{"compound": "Sc2CoAs", "space_group": "Amm2", "system": "zinc atom occupying an arsenic lattice site, 1/6 substitution", "method": "N12", "DOS within ~0.4 eV of EF [states/eV per atom]": 0.725}
{"compound": "L12 TiAl3", "space_group": "Pm-3m", "method": "rMS-RPBEl", "DOS within ~0.4 eV of EF [states/eV per atom]": 0.544}